When an isolated N⁰–Os⁰ atom pair (most stable electronic state found within the spin-unrestricted approach) is calculated with scalar-relativistic r²SCAN, the expectation value of the S² operator with the atoms 0.5 Å apart is 0.76, the expectation value of the S² operator with the atoms 0.6 Å apart is 0.75, the expectation value of the S² operator with the atoms 0.7 Å apart is 0.75, the expectation value of the S² operator with the atoms 0.8 Å apart is 0.75, the expectation value of the S² operator with the atoms 0.9 Å apart is 0.75 and the expectation value of the S² operator with the atoms 1 Å apart is 0.75.
When a c-HfO2 (111) slab in vacuum (Fm-3m, 3 cation layers) (pristine surface, fixed symmetry) is calculated with one-shot HSE06 on r²SCAN+rVV10 orbitals and geometries (remark: not checked against measurements; keeps its phase only while its symmetry is held; the k-mesh can miss a band edge), the E_vac − E_VBM averaged over both surfaces is 7.94 eV, the mean electron affinity of the two faces is 2.05 eV and the computed energy gap (counting any surface states) is 5.9 eV.
When single Ir atom on suspended single-layer InSe with one V_Se in the top face (relaxed adsorption geometry, approach from above, periodic sheet of 63 atoms) is calculated with r²SCAN+rVV10, the absolute HOMO level on the vacuum scale, atom side is -6.20 eV and the lowest unoccupied eigenvalue aligned to the electrostatic vacuum potential on the atom's side is -5.35 eV.
When an In atom (bonded to 6 O; 2.75 Å from the defect) at interstitial H (charge +1; as a hydroxyl; nearest metals Zn at 2.3 Å, In at 2.6 Å, In at 2.7 Å, In at 2.8 Å and In at 2.8 Å) in amorphous In-Zn-O with In:Zn = 2:1 is calculated with HSE06 on r²SCAN geometries (remark: such values missed their lab check, which had only other elements; a learned potential made the glass), the ¹¹⁵In C_Q is -218 MHz.
We ran RPBE//r²SCAN+rVV10 on the etch step *NbF4 + *F → NbF5(g) (the Nb is an adatom, and takes F from the terrace) on Nb(110) with 0.8×10¹⁴ cm⁻² F adsorbed on the terrace (surface area of 1.23 nm² per cell) (remark: not checked against measurements; its electronic state is in doubt) and found that its reaction energy to the adsorbed product in its lowest form found is 0.80 eV.
We ran HSE06 on a Ce_{La} center in hexagonal lanthanum oxide (P-3m1) and found that its minimum Ce–O interatomic distance in charge state +1 is 2.27 Å, its Ce displacement from the ideal lattice site, charge state +1 is 0.01 Å, its minimum Ce–O interatomic distance in charge state 0 is 2.35 Å, its Ce displacement from the ideal lattice site, charge state 0 is 0.00 Å, its minimum Ce–O interatomic distance in charge state -1 is 2.33 Å and its Ce displacement from the ideal lattice site, charge state -1 is 0.09 Å.
When the reaction Cl* + H* → HCl(g) (recombinative desorption) with one atom from each of two neighbouring top atoms that aren't dimerised (SiH-Cl and SiH-H) on otherwise H-covered Si(001)-2×1 with its in-plane lattice constant strained by −3.0% (A = 2.22 nm² per surface cell) is calculated with transition-state theory on HSE06-D3(BJ)//r²SCAN+rVV10 (remark: r2SCAN+rVV10 missed its lab check on barriers; a lower path may exist), the log10 k (k in s⁻¹) at 400 °C is -2.4, the log10 k (k in s⁻¹) at 600 °C is 1.1, the log10 k (k in s⁻¹) at 800 °C is 3.3 and the log10 k (k in s⁻¹) at 1000 °C is 4.9.
When a Zn atom (neighbours O at 1.98, 2.00, 2.03, 2.10 and 2.40 Å; nearest metal Ga at 2.88 Å; 4.21 Å from the defect) at an O vacancy holding two H (charge +1; as two H on metals; the missing O was bonded to 2 In, 1 Ga and 1 Zn; nearest metals In at 2.1 Å, Zn at 2.2 Å, Ga at 2.3 Å, In at 2.7 Å and Zn at 3.1 Å) in InGaZnO4 in the amorphous phase is calculated with LAK on r²SCAN geometries (remark: a learned potential made the glass; the structure isn't a minimum in HSE06; the isotropic part lacks core polarization; this form is never the stable one in HSE06), the isotropic value of the ⁶⁷Zn hyperfine A tensor is 11.5 MHz, the smallest-magnitude ⁶⁷Zn A-tensor principal component is 8.9 MHz, the ⁶⁷Zn hyperfine tensor eigenvalue of second-largest magnitude is 10.2 MHz and the principal ⁶⁷Zn HFCC (largest in magnitude) is 15.3 MHz.
We ran r²SCAN+rVV10 on Co(0001) with adsorbed SiBr4 and no other surface species or termination layer (molecular adsorption, coverage 1.19 nm⁻²) (remark: at best metastable, as a reacted form is lower in r2SCAN+rVV10) and found that its shortest adsorbate–surface Br–Co distance is 2.81 Å and its largest Δr(Br–Si) upon adsorption is 0.031 Å.
When As on Si's site in 4H-SiC (P63mc) (4H polytype, charge +1, on the Si site with 4 C at 1.88 to 1.89 Å, atom: Si with 4 C at 1.87 to 1.90 Å, 3.1 Å from the defect) is calculated with r2SCAN, the QTAIM atomic charge of Si in the ground state is 2.74 e and the Si Bader charge variation ΔQ with respect to the perfect lattice is 0.00 e.
We ran r²SCAN on r²SCAN+rVV10 geometries on a surface Ru atom (bonded to 9 Ru, and to Cl of the adsorbate; 1.2 Å below the adsorbate-free surface's top heavy atom) beside reacted HCl (split into Cl (on Ru) and H (on Ru)) on O(2×2)/Ru(0001) surface with hcp-site O at 1/4 ML coverage (θ = 0.99 nm⁻²) (remark: other products may be lower) and found that its atoms-in-molecules (AIM) charge on Ru in the ground state is 0.11 e and its atoms-in-molecules (AIM) charge on Ru with the core vacancy present and its charge counted is -0.18 e.
When La,Si-codoped polar orthorhombic (Pca2_1) Hf0.5Zr0.5O2 with La on 6.25% and Si on 3.12% of the cation sites and compensating vacancies on 1.56% of the O sites (stress-free boundary conditions, one quasirandom Zr15Hf14La2SiO63 simulation cell, whole-cell polarization switching that swaps polar and spacer layers) is calculated with r²SCAN+rVV10 (remark: includes an atom's hop to another site), the saddle-point volume per cation site is 34.15 Å3 and the computed energy gap (at the transition state) is 4.3 eV.